Simulation summary

With GGA-PBE, we obtain for C15 W2Hf in Fd-3m (under uniaxial strain of +1% in the [111] direction) a D(E) averaged from about 0.2 eV below to about 0.2 eV above EF of 0.435 states/eV per atom, a strain energy per atom of 1.486 meV per atom and a uniaxial stress σ (positive in tension) of 2.683 GPa.
Calculations on Rb2SbBr6 in Fm-3m (-3% biaxial strain in the (001) plane) with r²SCAN yield a D(E) averaged from about 0.2 eV below to about 0.2 eV above EF of 0.301 states/eV per atom.
Calculations on TaN in P63mc with GGA-PBEsol yield a D(E) averaged from about 0.2 eV below to about 0.2 eV above EF of 0.214 states/eV per atom.
With optB86b-vdW, we obtain for β-AlLi in Fd-3m a D(E) averaged from about 0.2 eV below to about 0.2 eV above EF of 0.181 states/eV per atom and an average electron speed at the Fermi level of 5.340 10⁵ m/s.
Calculations on VTaSe4 in P-6m2 (-1% biaxial strain in the (0001) plane) with GGA-PBE yield a D(E) averaged from about 0.2 eV below to about 0.2 eV above EF of 0.540 states/eV per atom, a spin polarisation in the vicinity of the Fermi level of -9.69 % and a highest spin magnetic moment among all atomic sites of 1.248 μ_B.
With RPBE+SOC, we obtain for WLiO2 in R-3m a D(E) averaged from about 0.2 eV below to about 0.2 eV above EF of 0.223 states/eV per atom and an average electron speed at the Fermi level of 6.871 10⁵ m/s.
Calculations on InBSb2 in P-4m2 (biaxial ε∥ = +3%, (100) plane) with PBE+D4 yield a D(E) averaged from about 0.2 eV below to about 0.2 eV above EF of 0.251 states/eV per atom, an average electron speed at the Fermi level of 5.606 10⁵ m/s, a strain energy per atom of 13.70 meV per atom and a mean in-plane normal stress in the tension-positive convention of 2.266 GPa.
With GGA-PBEsol, we obtain for AlCo in Cm (biaxial ε∥ = +1%, (010) plane) a D(E) averaged from about 0.2 eV below to about 0.2 eV above EF of 0.864 states/eV per atom, a spin polarisation in the vicinity of the Fermi level of -26.25 %, a highest spin magnetic moment among all atomic sites of 0.589 μ_B, a strain energy per atom of 2.278 meV per atom and a mean in-plane normal stress in the tension-positive convention of 3.015 GPa.
Calculations on Ba2Sb in I4/mmm (sheared by +5.4% between the [110] and [001] axes) with r²SCAN+rVV10 yield a D(E) averaged from about 0.2 eV below to about 0.2 eV above EF of 0.465 states/eV per atom.
Calculations on LaScP in I4/mmm with r²SCAN (remark: doubtful: the average over energy may be far from the value at the Fermi level itself, and can even change the other way) yield a D(E) averaged from about 0.2 eV below to about 0.2 eV above EF of 1.196 states/eV per atom.
Calculations on CuIr in P-6m2 (biaxial ε∥ = +1.5%, (0001) plane) with r²SCAN yield a D(E) averaged from about 0.2 eV below to about 0.2 eV above EF of 1.228 states/eV per atom, an average electron speed at the Fermi level of 2.907 10⁵ m/s, a strain energy per atom of 9.443 meV per atom and a mean in-plane normal stress in the tension-positive convention of 7.121 GPa.
Calculations on cubic Laves phase Ir2Y (biaxial ε∥ = -1%, (001) plane) with PBE+rVV10L yield a D(E) averaged from about 0.2 eV below to about 0.2 eV above EF of 0.604 states/eV per atom.
Calculations on CoNi2RuSi4 in Pm (at 6 GPa) with GGA-PBEsol yield a D(E) averaged from about 0.2 eV below to about 0.2 eV above EF of 0.381 states/eV per atom, a spin polarisation in the vicinity of the Fermi level of -28.23 % and a highest spin magnetic moment among all atomic sites of 0.238 μ_B.
With rev-vdW-DF2, we obtain for Rh9Mo in P-6m2 a D(E) averaged from about 0.2 eV below to about 0.2 eV above EF of 1.453 states/eV per atom.
Calculations on Ni2Ru3 in Immm with GGA-PBE yield a D(E) averaged from about 0.2 eV below to about 0.2 eV above EF of 1.404 states/eV per atom.
With GGA-PBEsol, we obtain for W3Ta in Cmmm a D(E) averaged from about 0.2 eV below to about 0.2 eV above EF of 0.378 states/eV per atom, an average electron speed at the Fermi level of 7.481 10⁵ m/s, an arithmetic mean of the Voigt and Reuss shear moduli of 131.8 GPa, a Young's modulus (Voigt–Reuss–Hill average) of 344.0 GPa, a polarization-averaged intraband plasma energy of 6.697 eV and a ⟨ρλ⟩ (orientational average) of 10.08 10⁻¹⁶ Ω m².
Calculations on TlAgSe2 in R-3m with vdW-DF-cx yield a D(E) averaged from about 0.2 eV below to about 0.2 eV above EF of 0.645 states/eV per atom and an average electron speed at the Fermi level of 5.463 10⁵ m/s.
With PBE+D3(BJ), we obtain for BiVSe4 in P-6m2 (+0.5% biaxial strain in the (0001) plane) a D(E) averaged from about 0.2 eV below to about 0.2 eV above EF of 0.536 states/eV per atom, a spin polarisation in the vicinity of the Fermi level of -5.11 %, a highest spin magnetic moment among all atomic sites of 0.982 μ_B, a strain energy per atom of 0.337 meV per atom and a mean in-plane normal stress in the tension-positive convention of 0.437 GPa.
Calculations on Ti2CO in R-3m (biaxial ε∥ = +1%, (11-20) plane) with LDA yield a D(E) averaged from about 0.2 eV below to about 0.2 eV above EF of 0.422 states/eV per atom.
With GGA-PBE, we obtain for bcc Mo a D(E) averaged from about 0.2 eV below to about 0.2 eV above EF of 0.615 states/eV per atom, an average electron speed at the Fermi level of 8.055 10⁵ m/s, an arithmetic mean of the Voigt and Reuss shear moduli of 121.2 GPa, a Young's modulus (Voigt–Reuss–Hill average) of 315.3 GPa, a second-order elastic constant C11 of 468.8 GPa and a second-order elastic constant C12 of 161.2 GPa. When it is measured, the shear modulus is 117 GPa (297 K), the Young's modulus is 325 GPa (293 K), the C11 is 460 GPa (bcc, single crystal, 298 K) and the C12 is 176 GPa (bcc).
With LDA, we obtain for PtVTe4 in P2/m (under uniaxial strain of +1.5% in the [001] direction, other dimensions fixed) a D(E) averaged from about 0.2 eV below to about 0.2 eV above EF of 0.660 states/eV per atom, a spin polarisation in the vicinity of the Fermi level of 53.83 % and a highest spin magnetic moment among all atomic sites of 1.633 μ_B.
Calculations on FeIrNi2 in Pmm2 (at 12 GPa) with GGA-PBE (remark: doubtful) yield a D(E) averaged from about 0.2 eV below to about 0.2 eV above EF of 1.123 states/eV per atom.
Calculations on Li3Ag in Fm-3m (+2.4% biaxial strain in the (001) plane) with PBE+D3(BJ) yield a D(E) averaged from about 0.2 eV below to about 0.2 eV above EF of 0.356 states/eV per atom, an average electron speed at the Fermi level of 7.780 10⁵ m/s, a strain energy per atom of 0.801 meV per atom and a mean in-plane normal stress in the tension-positive convention of 0.265 GPa.
Calculations on PtVSSe3 in P3m1 with PBE+D3(BJ) yield a D(E) averaged from about 0.2 eV below to about 0.2 eV above EF of 0.460 states/eV per atom, a spin polarisation in the vicinity of the Fermi level of 76.56 % and a highest spin magnetic moment among all atomic sites of 1.265 μ_B.
Calculations on ZnPbS2 in P-6m2 with r²SCAN yield a D(E) averaged from about 0.2 eV below to about 0.2 eV above EF of 0.104 states/eV per atom.
Calculations on InTlSe2 in I4/mcm with LDA (VWN) yield a D(E) averaged from about 0.2 eV below to about 0.2 eV above EF of 0.291 states/eV per atom.
With WC, we obtain for rock-salt ScN in Fm-3m (+1.2% uniaxial strain along [110]) a D(E) averaged from about 0.2 eV below to about 0.2 eV above EF of 0.028 states/eV per atom.
Calculations on ZrTiN2 in P4/mmm with r²SCAN yield a D(E) averaged from about 0.2 eV below to about 0.2 eV above EF of 0.413 states/eV per atom and an average electron speed at the Fermi level of 7.404 10⁵ m/s.
Calculations on Ti4NbN5 in C2/m (+2% biaxial strain in the (010) plane, other dimensions held) with GGA-PBEsol yield a D(E) averaged from about 0.2 eV below to about 0.2 eV above EF of 0.440 states/eV per atom, a strain energy per atom of 16.10 meV per atom and a mean in-plane normal stress in the tension-positive convention of 13.17 GPa.
With MS2, we obtain for a sheet of WTaS4 a D(E) averaged from about 0.2 eV below to about 0.2 eV above EF of 0.391 states/eV per atom.
With AM05, we obtain for NbP in P6_3/mmc (initial structure: NiAs type) a D(E) averaged from about 0.2 eV below to about 0.2 eV above EF of 0.393 states/eV per atom and a ΔE (vs. I41md phase) of 55.45 meV per atom.
With LDA (VWN), we obtain for SnNiCu2 in Amm2 (biaxial ε∥ = +2%, (001) plane) a D(E) averaged from about 0.2 eV below to about 0.2 eV above EF of 0.432 states/eV per atom.